Crystal; Symmetry; System; Functional; Remark; Result
In-Ga-Zn oxide (amorphous, 1:3:2 metal atomic ratio); -; "O atom (bonded to 1 In, 2 Ga and 1 Zn; 3.41 Å from the defect) at interstitial H (charge +1; as a hydroxyl; nearest metals Ga at 2.4 Å, Zn at 2.6 Å, Ga at 2.7 Å, Ga at 2.9 Å and Zn at 3.0 Å)"; r2SCAN; "such values missed their lab check; a learned potential made the glass"; "oxygen-17 quadrupolar coupling C_Q 3.03 MHz; electric-field-gradient (EFG) asymmetry η 0.88"
Zr; P63/mmc; Co_Zr at an edge ⟨a⟩ dislocation with a prismatic glide plane, dislocation with 1/3⟨11-20⟩ Burgers vector on the (1-100) slip plane, line sense along [0001], supercell length 10.2 Å per defect along the line; PBEsol; the same calculation in r2SCAN missed its lab check in other metals; dislocation binding energy Eb (Eb > 0 means attraction) 1.42 eV
hafnium zirconium oxide HfZrO4; Pc; La substituting for Hf paired with La substituting for Zr (LaHf–LaZr), polar orthorhombic phase, Hf and Zr in alternate (001) planes, charge -1, spin 1/2, about C1 symmetry, nucleus: La with 8 O at 2.22 to 3.00 Å, part of the defect, 6.36 Å from the atom with the most spin; PBEsol on HSE06 geometries; "this charge is never the stable one; the defect's images may have set the spin's place; the isotropic part lacks core polarization"; "isotropic HFCC for lanthanum-139 -0.69 MHz; b(¹³⁹La) (A∥ = a_iso + 2b) 0.31 MHz"
Co; P63/mmc; sheared along [2-1-10] on (0001), cell otherwise free to relax; r2SCAN; "the same calculation in PBEsol missed its lab check; this functional wrongly puts hcp cobalt above fcc, which may make its peak early; in PBEsol an instability sets in before the peak"; ideal shear strength τ_max (first peak of true stress vs. strain) 6.20 GPa
titanium silicide TiSi; Pnma; Sb impurity, Δμi ≤ 0 and vacancy E_f ≥ 0 as the only bounds on the rich limits, no limits from other compounds; r2SCAN; this method missed its lab check; "equilibrium Ea for Si-vacancy-assisted diffusion from the ground-state site, Ti-rich 4.06 eV; equilibrium activation energy for diffusion by the Si vacancy mechanism, relative to its most stable site (Si-rich limit) 5.67 eV"
amorphous In-Zn oxide (In:Zn = 2:1); -; "O atom (bonded to 3 In and 1 Zn; 2.77 Å from the defect) at interstitial H (charge -1; as H on metal; nearest metals In at 1.8 Å, In at 2.0 Å, Zn at 2.9 Å, Zn at 3.1 Å and In at 3.4 Å)"; LAK on r²SCAN geometries; "such values missed their lab check; a learned potential made the glass; usually not the lowest form at this charge"; oxygen-17 quadrupolar coupling C_Q 1.42 MHz
aqueous oxidation of the Si-Ge bond of SiH-Ge at a corner of a ten-atom cage cut from silicon and capped with H, as on a (111) face, with Si elsewhere (a cluster model of SiGe) by peracetic acid; -; 3 extra explicit waters, c(etchant) = 1 mol/L, oxidation in one step; ωB97M-V/SMD//B3LYP-D4; "this method missed its lab check; the change with temperature is unreliable; ωB97M-V's barriers for Ge and SiGe are far above those from measured etch rates"; "free energy of activation ΔG_act (80 °C, max. rise from reactants or any prior minimum) 130.8 kJ mol⁻¹; log10 of the Eyring rate constant per bond (s⁻¹) at 80 °C and 1 M etchant -6.5"
Al(C2H5)3* → Al(C2H5)2* + C2H5* over IrAl(110) terminated by Al and Ir, CH2CHCH2 precoverage 2.9 nm⁻²; -; in-plane cell area 1.02 nm²; harmonic transition-state theory on r²SCAN+rVV10//rev-vdW-DF2; "the same calculation in rev-vdW-DF2 missed its lab check on clean surfaces' barriers; the barrier may be too high, as the path starts above the reactants' lowest state; the layer rearranges into a higher form than its reference, and a lower one may exist; no saddle was found on the path; may be too fast, as any rise to the separated fragments isn't counted"; log10 of the reactive sticking coefficient at 300 °C, neglecting site blocking by the layer -5.0
β-Si3N4(10-10) with 4.5 × 10¹⁴ NH2/cm² and 4.5 × 10¹⁴ NH/cm²; -; etch step (*N)3SiF + HF(g) → (*N)2SiF2 + *NH (HF breaking the Si-N back bond), simulation cell of 1.32 nm²; transition-state theory on rev-vdW-DF2//r²SCAN+rVV10; "r2SCAN+rVV10 missed its lab check on barriers; a higher saddle may lie on the way"; "log10 of the reaction rate per free site in s⁻¹ from the gas phase at 1 Torr and 250 °C -5.8; log10 of the reaction rate per free site in s⁻¹ from the gas phase at 1 Torr and 600 °C -2.4; log10 of the elementary-step rate constant in s⁻¹ from the adsorbed state at T = 25 °C -17.2; log10 of the elementary-step rate constant in s⁻¹ from the adsorbed state at T = 250 °C -4.5; log10 of the elementary-step rate constant in s⁻¹ from the adsorbed state at T = 600 °C 2.3"
N2H4* dissociation to 2 NH2* on Ru(0001) pre-covered with 5.9 O atoms/nm²; -; in-plane cell area 1.02 nm²; r²SCAN+rVV10//rev-vdW-DF2; "the same calculation in rev-vdW-DF2 missed its lab check on clean surfaces' barriers; any barrier to entering the layer is left out"; ETS relative to the gas-phase reactant -1.48 eV
p(2×1)-O/Mo(110) (0.5 ML, threefold hollow); -; F atom (bonded to C) of intact adsorbed CF2, surface coverage 0.89 nm⁻²; r²SCAN ΔSCF on r²SCAN+rVV10 geometries; its lab check passed, but had no case like this; F 1s BE (vs. EF, one-point calibration to experiment) 685.63 eV
pristine Al(111); -; ordered monolayer of the alcohol C4H10O (R-OH → RO* + ½ H2, R = butyl), 2-molecule cell, 4.15 molecules/nm²; r²SCAN+rVV10 on rev-vdW-DF2 geometries; "not checked against measurements; a thicker slab binds a little more weakly"; per-molecule reaction energy ΔEr (from the uncoated surface and gaseous reactant, ΔEr < 0 favorable) -1.31 eV
cubic Y2O3; -; Hf substituting for Y (HfY), charge 0, spin 1/2, on the Y site with 6 O at a mean 2.28 Å, about C1 symmetry, nucleus: Y with 6 O at 2.24 to 2.38 Å, 3.82 Å from the atom with the most spin; DD-PBE0 on HSE06 geometries; "hardly checked against measurements for such a metal; the orbital term is left out, and may be large; the isotropic part lacks core polarization"; "isotropic hyperfine constant a of yttrium-89 -31.3 MHz; ⁸⁹Y dipolar hyperfine coupling constant T (A∥ = A_iso + 2T) -3.36 MHz"
amorphous InGaZnO4 with an amorphous SiO2 overlayer (model #2); -; "Si atom (bonded to 4 O at 1.61 to 1.64 Å; 6.1 Å from the defect's centre; 1.1 Å into the amorphous SiO2 from the interface) at an O vacancy with added H (charge +3; 0.6 Å into the amorphous InGaZnO4 from the interface) in a stack"; PBEsol ΔSCF on HSE06 geometries; "atoms' shifts narrowly missed their lab check; one small model of the interface; includes a wider rearrangement of the stack; atoms move off their sites; the passivant doesn't stay bonded at the defect; the frozen core made Si's shifts 12% too large in test molecules"; "Si 2p core-level shift (CLS) referenced to the same atom in the defect-free cell 0.82 eV; contribution of initial-state effects to the silicon 2p XPS shift compared with the same atom without the defect 0.66 eV; final-state contribution to the Si 2p core-level shift relative to the same atom without the defect 0.16 eV"
h-BN; P63/mmc; C substituting for B paired with a B vacancy (CB–VB), at the measured lattice, charge -1, spin 1/2, about Cs symmetry, nucleus: N with 2 B at 1.38 to 1.40 Å, 2.52 Å from the atom with the most spin; PBEsol on HSE06 geometries; -; "a_iso(¹⁴N) 81.7 MHz; ¹⁴N anisotropic hyperfine constant b (A∥ = a + 2b) 19.7 MHz; CQ(¹⁴N) -0.92 MHz; spin-up minus spin-down electron count in the atom's Voronoi cell 0.411 electrons"
pristine β-Ga2O3(010); -; "F atom (in F3Si; bonded to Si; one of 2 alike) of reacted SiF4 (split into F3Si (on Ga and O) and F (on Ga)), surface coverage 0.73 nm⁻²"; r²SCAN ΔSCF on r²SCAN+rVV10 geometries; "its lab check passed, but had no case like this; the surface is metastable, as it has a lower form; other products may be lower"; F 1s BE (vs. E_vac of the adsorbate-free surface, one-point calibration to experiment) 693.37 eV